crystal  system  functional  remark  result
surface reaction cyclo[C(CH₂CH₃)CH₂CH₂CH₂CH](ads) → cyclo[C(CH₂CH₃)CH₂CH₂CHCH](ads) + H(ads) on IrAl(110) with mixed Al/Ir termination  -  harmonic transition-state theory on RPBE//rev-vdW-DF2  the reactant is unbound in this method, so this means little  log10 of the rate constant of the forward reaction in s⁻¹ at 200 °C 6.0; log10 of the rate constant of the forward reaction in s⁻¹ at 300 °C 7.3; log10 of the rate constant of the forward reaction in s⁻¹ at 400 °C 8.2
SiCl₄(ads) → SiCl₃(ads) + Cl(ads) on the Cu(111) surface  -  harmonic transition-state theory on r2SCAN+rVV10//rev-vdW-DF2  the same calculation in rev-vdW-DF2 missed its lab check on barriers  log10 of the rate constant of the forward reaction in s⁻¹ at 200 °C 5.1; log10 of the rate constant of the forward reaction in s⁻¹ at 300 °C 6.5; log10 of the rate constant of the forward reaction in s⁻¹ at 400 °C 7.4; log10 kb (s⁻¹ per site, unit coverages) at 300 °C -2.9; log10 of the reactive sticking coefficient at 300 °C -5.0
formation of cyclo[CCCCHCHCH]* and H* from cyclo[CCCHCHCHCH]* on the Ir(111) facet  -  harmonic transition-state theory on rev-vdW-DF2  this method missed its lab check on barriers  log10 of the rate constant of the forward reaction in s⁻¹ at 200 °C 2.5; log10 of the rate constant of the forward reaction in s⁻¹ at 300 °C 4.3; log10 of the rate constant of the forward reaction in s⁻¹ at 400 °C 5.6; log10 kb (s⁻¹ per site, unit coverages) at 300 °C 8.8
CH₂OH* ⟶ HCHO* + H* at the Si-terminated (011) facet of IrSi (lattice constants b < a < c)  -  harmonic transition-state theory on optB88-vdW//rev-vdW-DF2  the same calculation in rev-vdW-DF2 missed its lab check on barriers  log10 of the rate constant of the forward reaction in s⁻¹ at 200 °C 8.8; log10 of the rate constant of the forward reaction in s⁻¹ at 300 °C 9.5; log10 of the rate constant of the forward reaction in s⁻¹ at 400 °C 9.9; log10 kb (s⁻¹ per site, unit coverages) at 300 °C 3.0
reaction H2* → 2 H* on Si-terminated tetragonal MoSi2(112) precovered with 14.5 O per nm²  1.24 nm² cell  harmonic transition-state theory on r2SCAN+rVV10//rev-vdW-DF2  the same calculation in rev-vdW-DF2 missed its lab check on clean surfaces' barriers; the surface itself rearranges; the layer has a lower arrangement that the search missed; may include a further rebuilding of the surface  log10 of the rate constant of the forward reaction in s⁻¹ at 200 °C -0.9; log10 of the rate constant of the forward reaction in s⁻¹ at 300 °C 1.1; log10 of the rate constant of the forward reaction in s⁻¹ at 400 °C 2.5; log10 kb (s⁻¹ per site, unit coverages) at 300 °C -4.9
N₂_ads → 2 N_ads on Rh(111) (NH precoverage = 7.9 nm⁻²)  1.01 nm² cell  harmonic transition-state theory on optB88-vdW//rev-vdW-DF2  the same calculation in rev-vdW-DF2 missed its lab check on clean surfaces' barriers; the layer rearranges into a higher form than its reference, and a lower one may exist  log10 of the rate constant of the forward reaction in s⁻¹ at 200 °C -25.6; log10 of the rate constant of the forward reaction in s⁻¹ at 300 °C -19.1; log10 of the rate constant of the forward reaction in s⁻¹ at 400 °C -14.5; log10 kb (s⁻¹ per site, unit coverages) at 300 °C -1.6; log10 of the probability of reaction per impinging gas molecule at 300 °C, provided the layer does not block it -32.8
reaction Sc(MeCp)2* → Sc(cyclo[C(CH2)CHCHCHCH])(MeCp)* + H* on Al/Sc-terminated Al3Sc(111)  -  harmonic transition-state theory on RPBE//rev-vdW-DF2  -  log10 of the rate constant of the forward reaction in s⁻¹ at 200 °C 2.1; log10 of the rate constant of the forward reaction in s⁻¹ at 300 °C 4.0; log10 of the rate constant of the forward reaction in s⁻¹ at 400 °C 5.4; log10 kb (s⁻¹ per site, unit coverages) at 300 °C 4.7
the reaction Ti(CH3)2* → Ti(CH2)(CH3)* + H* on N/Ti-terminated TiN(100)  -  harmonic transition-state theory on rev-vdW-DF2  this method missed its lab check on barriers; the barrier may be too low, as DFT didn't follow the whole path  log10 of the rate constant of the forward reaction in s⁻¹ at 200 °C 3.4; log10 of the rate constant of the forward reaction in s⁻¹ at 300 °C 5.1; log10 of the rate constant of the forward reaction in s⁻¹ at 400 °C 6.4
the reaction CH2CH* → CH2* + CH* on Al/Rh-terminated RhAl(110)  -  harmonic transition-state theory on rev-vdW-DF2  this method missed its lab check on barriers; the saddle has no imaginary mode on a rigid slab  log10 of the rate constant of the forward reaction in s⁻¹ at 200 °C -3.0; log10 of the rate constant of the forward reaction in s⁻¹ at 300 °C -0.2; log10 of the rate constant of the forward reaction in s⁻¹ at 400 °C 1.9; log10 kb (s⁻¹ per site, unit coverages) at 300 °C 7.9
CH₃CCHC(ads) → CH₂CCHC(ads) + H(ads) on CoSi(100) with mixed Co/Si termination  -  harmonic transition-state theory on r2SCAN+rVV10//rev-vdW-DF2  the same calculation in rev-vdW-DF2 missed its lab check on barriers; the slab's lower magnetic state isn't used  log10 of the rate constant of the forward reaction in s⁻¹ at 200 °C 5.7; log10 of the rate constant of the forward reaction in s⁻¹ at 300 °C 7.0; log10 of the rate constant of the forward reaction in s⁻¹ at 400 °C 7.9; log10 kb (s⁻¹ per site, unit coverages) at 300 °C 10.5
fragmentation of adsorbed CHNH₂ into NH₂ and CH adspecies on Si-terminated TaSi₂(101̄2)  -  harmonic transition-state theory on RPBE//rev-vdW-DF2  the surface itself rearranges  log10 of the rate constant of the forward reaction in s⁻¹ at 200 °C 4.4; log10 of the rate constant of the forward reaction in s⁻¹ at 300 °C 5.9; log10 of the rate constant of the forward reaction in s⁻¹ at 400 °C 7.0
the reaction CH3CH2CHC* → CH3CHCHC* + H* on Si-terminated Mo3Si(110)  -  harmonic transition-state theory on r2SCAN+rVV10//rev-vdW-DF2  the same calculation in rev-vdW-DF2 missed its lab check on barriers  log10 of the rate constant of the forward reaction in s⁻¹ at 200 °C 2.6; log10 of the rate constant of the forward reaction in s⁻¹ at 300 °C 4.3; log10 of the rate constant of the forward reaction in s⁻¹ at 400 °C 5.6; log10 kb (s⁻¹ per site, unit coverages) at 300 °C 5.6
the reaction Al(iPr-amd)* → Al* + iPr-amd* on Al-terminated θ-CuAl2(001)  iPr-amd: N,N'-diisopropylacetamidinate  harmonic transition-state theory on r2SCAN+rVV10//rev-vdW-DF2  the same calculation in rev-vdW-DF2 missed its lab check on barriers; no saddle, as the path falls straight to the products  log10 of the rate constant of the forward reaction in s⁻¹ at 200 °C 7.1; log10 of the rate constant of the forward reaction in s⁻¹ at 300 °C 8.3; log10 of the rate constant of the forward reaction in s⁻¹ at 400 °C 9.1; log10 kb (s⁻¹ per site, unit coverages) at 300 °C 5.7
Cl atom transfer from adsorbed Al(C₂H₅)₂Cl to the Al-terminated Al₃Ti(110) surface, leaving Al(C₂H₅)₂*  -  harmonic transition-state theory on optB88-vdW//rev-vdW-DF2  the same calculation in rev-vdW-DF2 missed its lab check on barriers; only an estimate, as no saddle converged  log10 of the rate constant of the forward reaction in s⁻¹ at 200 °C 11.9; log10 of the rate constant of the forward reaction in s⁻¹ at 300 °C 12.0; log10 of the rate constant of the forward reaction in s⁻¹ at 400 °C 12.1; log10 kb (s⁻¹ per site, unit coverages) at 300 °C 11.9; log10 of the reactive sticking coefficient at 300 °C 0.0
the reaction SiHBr3* → SiHBr2* + Br* on Si-terminated tetragonal WSi2(112)  -  harmonic transition-state theory on r2SCAN+rVV10//rev-vdW-DF2  the same calculation in rev-vdW-DF2 missed its lab check on barriers  log10 of the rate constant of the forward reaction in s⁻¹ at 200 °C 8.5; log10 of the rate constant of the forward reaction in s⁻¹ at 300 °C 9.2; log10 of the rate constant of the forward reaction in s⁻¹ at 400 °C 9.7; log10 kb (s⁻¹ per site, unit coverages) at 300 °C -5.5; log10 of the reactive sticking coefficient at 300 °C -3.4
reaction CH₃CH₂C(O)CHCHCHCH* + O* → CH₃CH₂C(O)CHCHCCH* + OH* on the Mo(110) surface  -  harmonic transition-state theory on r2SCAN+rVV10//rev-vdW-DF2  the same calculation in rev-vdW-DF2 missed its lab check on barriers  log₁₀(k1/s⁻¹), forward step, per site with θ = 1 for each adsorbed reactant, T = 200 °C -3.3; log₁₀(k1/s⁻¹), forward step, per site with θ = 1 for each adsorbed reactant, T = 300 °C -0.4; log₁₀(k1/s⁻¹), forward step, per site with θ = 1 for each adsorbed reactant, T = 400 °C 1.7; log10 kb (s⁻¹ per site, unit coverages) at 300 °C 3.5
CH₃OH* dissociation to CH₂OH* + H* on the (110) face of the γ phase of TiAl, Al-terminated  -  harmonic transition-state theory on RPBE//rev-vdW-DF2  -  log10 of the rate constant of the forward reaction in s⁻¹ at 200 °C -5.6; log10 of the rate constant of the forward reaction in s⁻¹ at 300 °C -2.6; log10 of the rate constant of the forward reaction in s⁻¹ at 400 °C -0.5; log10 kb (s⁻¹ per site, unit coverages) at 300 °C -0.4; log10 of the reactive sticking coefficient at 300 °C -16.4
Ru(0001) surface reaction H* + Zn(C₂H₅)* → C₂H₆* + Zn*  -  harmonic transition-state theory on rev-vdW-DF2  this method missed its lab check on barriers  log₁₀(k1/s⁻¹), forward step, per site with θ = 1 for each adsorbed reactant, T = 200 °C -0.8; log₁₀(k1/s⁻¹), forward step, per site with θ = 1 for each adsorbed reactant, T = 300 °C 1.6; log₁₀(k1/s⁻¹), forward step, per site with θ = 1 for each adsorbed reactant, T = 400 °C 3.2; log10 kb (s⁻¹ per site, unit coverages) at 300 °C 0.9
conversion of the adsorbed acetylacetonate complex Al(acac)I to Al(acac)* and I* on NiAl(110) terminated by a mixed aluminum–nickel layer  acac: acetylacetonate  harmonic transition-state theory on rev-vdW-DF2  this method missed its lab check on barriers; the saddle has no imaginary mode on a rigid slab; an earlier saddle may be higher  log10 of the rate constant of the forward reaction in s⁻¹ at 200 °C 10.1; log10 of the rate constant of the forward reaction in s⁻¹ at 300 °C 10.6; log10 of the rate constant of the forward reaction in s⁻¹ at 400 °C 10.9; log10 kb (s⁻¹ per site, unit coverages) at 300 °C 10.9
C₂H₅(a) → CH₃(a) + CH₂(a), Ti₅Si₃(0001), Si/Ti termination  -  harmonic transition-state theory on RPBE//rev-vdW-DF2  its magnetic state may differ from rev-vdW-DF2's; the program warned about an electronic state  log10 of the rate constant of the forward reaction in s⁻¹ at 200 °C 1.8; log10 of the rate constant of the forward reaction in s⁻¹ at 300 °C 4.0; log10 of the rate constant of the forward reaction in s⁻¹ at 400 °C 5.5; log10 kb (s⁻¹ per site, unit coverages) at 300 °C -0.4
CH₃CH(CH₃)N(ads) → CH₃C(CH₃)N(ads) + H(ads) on the Ni(111) surface  -  harmonic transition-state theory on optB88-vdW//rev-vdW-DF2  the same calculation in rev-vdW-DF2 missed its lab check on barriers  log10 of the rate constant of the forward reaction in s⁻¹ at 200 °C 5.7; log10 of the rate constant of the forward reaction in s⁻¹ at 300 °C 7.0; log10 of the rate constant of the forward reaction in s⁻¹ at 400 °C 8.0; log10 kb (s⁻¹ per site, unit coverages) at 300 °C 5.2
SiClCH₃(ads) → SiCH₃(ads) + Cl(ads) on the Co(0001) surface  -  harmonic transition-state theory on optB88-vdW//rev-vdW-DF2  the same calculation in rev-vdW-DF2 missed its lab check on barriers  log10 of the rate constant of the forward reaction in s⁻¹ at 200 °C 11.6; log10 of the rate constant of the forward reaction in s⁻¹ at 300 °C 11.7; log10 of the rate constant of the forward reaction in s⁻¹ at 400 °C 11.8; log10 kb (s⁻¹ per site, unit coverages) at 300 °C 7.5
SiF₂I₂* ⟶ SiF₂I* + I* at the Si-terminated (011) facet of PtSi (lattice constants b < a < c)  -  harmonic transition-state theory on r2SCAN+rVV10//rev-vdW-DF2  the same calculation in rev-vdW-DF2 missed its lab check on barriers; the barrier may be too low, as DFT didn't follow the whole path  log10 of the rate constant of the forward reaction in s⁻¹ at 200 °C 10.2; log10 of the rate constant of the forward reaction in s⁻¹ at 300 °C 10.7; log10 of the rate constant of the forward reaction in s⁻¹ at 400 °C 11.1; log10 kb (s⁻¹ per site, unit coverages) at 300 °C -4.7; log10 of the reactive sticking coefficient at 300 °C -2.0
Hf(HBr)(NH)(a) → Hf(NH)(a) + HBr(a), HfN(100), Hf/N termination  -  harmonic transition-state theory on r2SCAN+rVV10//rev-vdW-DF2  the same calculation in rev-vdW-DF2 missed its lab check on barriers; the program warned about an electronic state; a pose with a barely broken bond is lower; a lower path, on which other bonds change too, may exist; a reactant or product has no intact minimum  log10 of the rate constant of the forward reaction in s⁻¹ at 200 °C 5.6; log10 of the rate constant of the forward reaction in s⁻¹ at 300 °C 6.8; log10 of the rate constant of the forward reaction in s⁻¹ at 400 °C 7.6